Simulation summary

At the DFT-HSE06 level, SiO2 in No. 229 shows a theoretical largest Eg near the Fermi energy of 7.265 eV and a theoretical HOMO-LUMO gap of 7.265 eV. In experiments on SiO2 (amorphous, fused silica), the band gap is 8.9 eV.
At the DFT-PBEsol level, indium at the tin position (next to 2 Ge and 2 Sn) in ordered Sn0.4Ge0.6 in No. 5 (substituted fraction x = 1/12) shows an energy of substitution of 0.35 eV.
At the MACE-MPA-0 (machine-learned potential) level, a neutral germanium-on-titanium antisite in TiNi6Ge in No. 123 (32-atom host supercell, chemical potentials taken from the elemental phases) shows an energy of formation of 0.98 eV.
According to r²SCAN+SOC, the (110) surface of Cd2OS in Cmc21 (7.0 Å film) (remark: doubtful: the cells may differ in a second way, such as a distortion that only some of them made, so their differences needn't come from the stated change) has an electron affinity (EA) of 4.52 eV.